Q: What does HSE give for BaSrZn₆In (P3m1, No. 156)?
A: The density of states within about 0.4 eV of the Fermi energy is 0.421 states/eV per atom.

Q: What does OFR2 give for FeCoPd₂AsP (I2₁2₁2₁, No. 24)?
A: The density of states within about 0.4 eV of the Fermi energy is 0.719 states/eV per atom.

Q: What does r²SCAN give for a hydrogen substitutional on nitrogen (HN) in TaN (P6̄2m, No. 189) (1 in 18)?
A: The density of states within about 0.4 eV of the Fermi energy is 0.164 states/eV per atom.

Task: estimate the HSE result for Ta₄V₃Rh (P4/mmm, No. 123).
Answer: density of states within about 0.4 eV of the Fermi energy 0.855 states/eV per atom

Task: estimate the vdW-DF-cx result for LaIrO₄ (P2₁/c, No. 14).
Answer: density of states within about 0.4 eV of the Fermi energy 0.656 states/eV per atom

Task: estimate the HSE result for Hf₂MoN₃ (P6̄m2, No. 187).
Answer: density of states within about 0.4 eV of the Fermi energy 0.410 states/eV per atom

Task: estimate the OFR2 result for a lead substitutional on iron (PbFe) (4-fold site) in cubic Fe₃O₄ (4.17% Pb).
Answer: density of states within about 0.4 eV of the Fermi energy 0.724 states/eV per atom, spin polarization near E_F -55.84 %, total spin magnetic moment of the cell 107.4 μB and highest spin moment of any atom 3.944 μB

Q: What does HSE give for a zinc substitutional on aluminum (ZnAl) (next to 4 Co and 4 Ni) in CoNi₃Al₄ (Pmmm, No. 47) (1 in 16)?
A: The density of states within about 0.4 eV of the Fermi energy is 0.312 states/eV per atom.

Task: estimate the BEEF-vdW result for V3Mn4Si (R-3m).
Answer: density of states within about 0.4 eV of the Fermi energy 0.598 states/eV per atom, spin polarization near E_F -40.31 % and highest spin moment of any atom 0.701 μB

Task: estimate the TM result for a lithium substitutional on palladium (LiPd) in PdAl₂ (Pnma, No. 62) (1 in 8).
Answer: density of states within about 0.4 eV of the Fermi energy 0.254 states/eV per atom

Q: What does GGA-PBEsol give for a neutral copper-on-cobalt antisite (CuCo) in IrCoCu₂Al₆ (P3m1, No. 156) (40-atom cell)?
A: The density of states within about 0.4 eV of the Fermi energy is 0.246 states/eV per atom.

Task: estimate the optPBE-vdW result for a neutral zinc vacancy (VZn) (9-fold site) in MgScZn₃ (P2₁/m, No. 11) (40-atom cell).
Answer: density of states within about 0.4 eV of the Fermi energy 0.556 states/eV per atom

Q: What does HISS give for a ruthenium substitutional on platinum (RuPt) in PtTe (R3̄m, No. 166) (1 in 14)?
A: The density of states within about 0.4 eV of the Fermi energy is 0.384 states/eV per atom.

Task: estimate the GGA-PBEsol result for A15 Nb₃Bi.
Answer: density of states within about 0.4 eV of the Fermi energy 0.666 states/eV per atom

Q: What does HSEsol give for Ni substituting for Pt (12-fold site) in CoPt2 (P-62m) (1 in 18)?
A: The density of states within about 0.4 eV of the Fermi energy is 0.342 states/eV per atom, the spin polarization near E_F is -25.16 %, the total spin magnetic moment of the cell is 26.26 μB and the highest spin moment of any atom is 2.463 μB.

Q: What does OFR2 give for ZrPtPd₂ (P4/mmm, No. 123) (remark: doubtful: the average over energy may be far from the value at the Fermi level itself, and can even change the other way)?
A: The density of states within about 0.4 eV of the Fermi energy is 0.485 states/eV per atom.

Q: What does GGA-PBEsol give for a neutral arsenic vacancy (VAs) (site 2 of 3) in AlB₃PAs₃ (Pm, No. 6) (32-atom cell)?
A: The density of states within about 0.4 eV of the Fermi energy is 0.119 states/eV per atom.

Task: estimate the AM05 result for V₁₆CdIr₁₅ (I4/mmm, No. 139).
Answer: density of states within about 0.4 eV of the Fermi energy 0.968 states/eV per atom

Task: estimate the r²SCAN result for Cu₃In (I4/mmm, No. 139).
Answer: density of states within about 0.4 eV of the Fermi energy 0.270 states/eV per atom

Task: estimate the r2SCAN+rVV10 result for a phosphorus substitutional on arsenic (PAs) in Hf₆MnAs₂ (P6̄2m, No. 189) (1 in 6).
Answer: density of states within about 0.4 eV of the Fermi energy 0.620 states/eV per atom, spin polarization near E_F -0.03 %, total spin magnetic moment of the cell 8.451 μB and highest spin moment of any atom 2.522 μB

Q: What does GGA-PBEsol give for a neutral titanium vacancy (VTi) in ScTiSnN (P6₃mc, No. 186) (32-atom cell)?
A: The density of states within about 0.4 eV of the Fermi energy is 0.419 states/eV per atom.

Q: What does MS0 give for the neutral platinum self-interstitial (Ptᵢ) in Y₃Pt₁₂Ga (P4/mmm, No. 123) (32-atom cell)?
A: The density of states within about 0.4 eV of the Fermi energy is 0.563 states/eV per atom.

Q: What does GGA-PBEsol give for MgYSc2O (P4/mmm)?
A: The density of states within about 0.4 eV of the Fermi energy is 0.799 states/eV per atom.

Q: What does OFR2 give for CuAl2-type FeGe₂?
A: The density of states within about 0.4 eV of the Fermi energy is 0.454 states/eV per atom, the spin polarization near E_F is -7.74 % and the highest spin moment of any atom is 1.523 μB.
In experiments on it, the ordered moment is 1 μB (for Fe, 4.2 K, approximate).

Task: estimate the r²SCAN result for an aluminum substitutional on germanium (Al_Ge) in GeCr₂VSe₆ (R3, No. 146) (1 in 4).
Answer: density of states within about 0.4 eV of the Fermi energy 0.299 states/eV per atom, spin polarization near E_F 41.85 %, total spin magnetic moment of the cell 31.02 μB and highest spin moment of any atom 3.077 μB

Task: estimate the r2SCAN+SOC result for a palladium substitutional on platinum (PdPt) in TiPtCu₄ (F4̄3m, No. 216) (25% Pd).
Answer: density of states within about 0.4 eV of the Fermi energy 0.479 states/eV per atom

Task: estimate the HSE result for a manganese substitutional on tin (MnSn) in Fe₃Sn (P6₃/mmc, No. 194) (1 in 6).
Answer: density of states within about 0.4 eV of the Fermi energy 0.304 states/eV per atom and spin polarization near E_F -26.46 %

Task: estimate the GGA-PBEsol result for Ag₂GeSiTe₄ (Fmm2, No. 42).
Answer: density of states within about 0.4 eV of the Fermi energy 0.144 states/eV per atom, polycrystalline shear modulus in the Voigt-Reuss-Hill approximation 14.18 GPa, Hill-averaged Young's modulus 37.99 GPa and polycrystalline Poisson's ratio ν (Hill average) 0.339

Task: estimate the TM result for Ir₂CuZn₅ (I4/mmm, No. 139) (remark: doubtful).
Answer: density of states within about 0.4 eV of the Fermi energy 0.346 states/eV per atom

Task: estimate the HSE12s+SOC result for Mg substituting for Ca in CaIrAl4Si2 (P4/mmm) (1 in 4).
Answer: density of states within about 0.4 eV of the Fermi energy 0.174 states/eV per atom

Task: estimate the HSE12s result for a titanium substitutional on scandium (TiSc) in YScRhNi (F4̄3m, No. 216) (1 in 8).
Answer: density of states within about 0.4 eV of the Fermi energy 0.516 states/eV per atom

Q: What does r2SCAN+D3(BJ) give for Ca₂Pd₂Ag (C2/m, No. 12)?
A: The density of states within about 0.4 eV of the Fermi energy is 0.325 states/eV per atom.